polar orthorhombic (Pca21) Hf0.5Zr0.5O2 with Mg on 6.25% of the cation sites and compensating vacancies on 3.12% of the O sites, (111) thin film, in-plane biaxial strain +2%, one Hf15Zr15Mg2O62 quasirandom supercell, homogeneous ferroelectric switching with the path passing through the tetragonal polymorph
functional: DFT (r2SCAN)
remark: not checked against measurements; the tetragonal structure is distorted
ferroelectric switching barrier: 21.6 meV per formula unit
ΔE(reversed − initial), same dopant site occupancy: -3.8 meV per formula unit
P_s = ΔP/2 along the c axis: 39.7 μC/cm2

polar orthorhombic (Pca21) HfO2 with Sc on 6.25% of the cation sites and compensating vacancies on 1.56% of the O sites, film orientation (001), +3% biaxial strain, single quasi-random Hf30Sc2O63 supercell, lowest unconstrained path located for switching 32 formula units
functional: HSE06 on r2SCAN+rVV10 geometries
remark: not checked against measurements; the path passes a structure below both polar states; its saddle is one of uniform reversal
ferroelectric switching barrier: 6.9 meV per formula unit

polar orthorhombic (Pca21) ZrO2 with Y on 3.12% of the cation sites and V on 3.12% of the cation sites, stress-free, one quasi-random Zr30YVO64 cell, lowest unconstrained path found for polarization reversal in 32 formula units
functional: DFT-PBEsol
remark: not checked against measurements
ferroelectric switching barrier: 17.4 meV per formula unit

polar orthorhombic (Pca21) ZrO2 with Sr on 6.25% of the cation sites and compensating vacancies on 3.12% of the O sites, film orientation (001), +2% biaxial strain, single quasi-random Zr30Sr2O62 supercell, lowest unconstrained path located for switching 32 formula units
functional: DFT (r2SCAN)
remark: not checked against measurements
ferroelectric switching barrier: 35.7 meV per formula unit

w-ZnO:Ca with Ca at 25% of cation sites, film orientation (0001), -2% biaxial strain, single quasi-random Zn36Ca12O48 supercell, lowest unconstrained path located for switching 48 formula units
functional: DFT (LDA)
remark: not checked against measurements
ferroelectric switching barrier: 50.6 meV per formula unit

Pca2₁ ZrO2 with Mg on 6.25% and Nb on 12.5% of the cation sites, no applied stress, Zr26Nb4Mg2O64 quasirandom supercell (one configuration), homogeneous reversal via polar-spacer layer interchange
functional: HSE06 on r2SCAN+rVV10 geometries
remark: not checked against measurements; the band's highest image may be no saddle; may be too low, as this method's own top may lie elsewhere; another path to the same state is lower
ferroelectric switching barrier: 22.3 meV per formula unit

polar orthorhombic (Pca21) HfO2 with Gd on 12.5% of the cation sites, Si on 6.25% of the cation sites and compensating vacancies on 3.12% of the O sites, stress-free, one quasi-random Hf26Gd4Si2O62 cell, uniform polarization reversal through the tetragonal structure
functional: DFT (LDA)
remark: not checked against measurements; the polar phase is strongly distorted; includes an atom's hop to another site; the tetragonal structure is distorted
ferroelectric switching barrier: 74.4 meV per formula unit
ΔE(reversed − initial), same dopant site occupancy: 20.3 meV per formula unit
P_s = ΔP/2 along the c axis: 41.3 μC/cm2

polar orthorhombic (Pca21) HfO2 with Y on 6.25% of the cation sites and W on 3.12% of the cation sites, stress-free, one quasi-random Hf29Y2WO64 cell, uniform polarization reversal with oxygen crossing the cation planes, through Pbcm
functional: r2SCAN+rVV10
remark: not checked against measurements
ferroelectric switching barrier: 162.6 meV per formula unit
ΔE(reversed − initial), same dopant site occupancy: 0.9 meV per formula unit
P_s = ΔP/2 along the c axis: 68.0 μC/cm2